DFT results

Compound, Symmetry, Method, E_f [eV atom⁻¹]
Sn2TiS3Se3, P3m1, r2SCAN+D3(BJ), -0.80
Sr-Mg-In-Sn compound SrMg2InSn, "I4mm, tetragonal", DFT-HSE06, -0.43